DFT results

According to transition-state theory on HSE06-D3(BJ)//r2SCAN+rVV10, the reaction O-Zr(NEtMe)3* + NH3 → O-Zr(NH2)(NEtMe)2* + HNEtMe (co-reactant's ligand exchange; following O-H* + Zr(NEtMe)4 → O-Zr(NEtMe)3* + HNEtMe; the grafted Zr is bonded to one O and one OH of the surface) on hydroxylated (101) surface of α-cristobalite SiO<sub>2</sub>, 4.9 OH nm⁻², all single silanols (1.63 nm² cell) (remark: r2SCAN+rVV10 missed its lab check on barriers; a lower path may exist; the products lie above the transition state) has a log10 of the rate of crossing the barrier in s⁻¹ (from the gas at 1 Torr, per free site, 100 °C) of 4.2, a log10 of the rate of crossing the barrier in s⁻¹ (from the gas at 1 Torr, per free site, 200 °C) of 3.7, a log10 of the rate of crossing the barrier in s⁻¹ (from the gas at 1 Torr, per free site, 300 °C) of 3.3, a log10 of the rate of crossing the barrier in s⁻¹ (from the gas at 1 Torr, per free site, 400 °C) of 3.1, a log10 of the rate constant of crossing the barrier in s⁻¹ (from the adsorbed state, 100 °C) of 5.0 and a log10 of the rate constant of crossing the barrier in s⁻¹ (from the adsorbed state, 200 °C) of 6.5.
At the transition-state theory on RPBE//r2SCAN+rVV10 level, the reaction Si-H* + MoOCl4 → Si-MoOCl3* + HCl (ligand exchange on a hydrogen-ended surface) on Si(100)-(2×1), with one H on each dimer atom (1.18 nm² cell) (remark: not checked against measurements; a higher saddle may lie on the way; the path was followed in a higher electronic state) shows a log10 of the rate of crossing the barrier in s⁻¹ (from the gas at 1 Torr, per free site, 100 °C) of -22.1, a log10 of the rate of crossing the barrier in s⁻¹ (from the gas at 1 Torr, per free site, 200 °C) of -17.3, a log10 of the rate of crossing the barrier in s⁻¹ (from the gas at 1 Torr, per free site, 300 °C) of -14.1 and a log10 of the rate of crossing the barrier in s⁻¹ (from the gas at 1 Torr, per free site, 400 °C) of -11.8.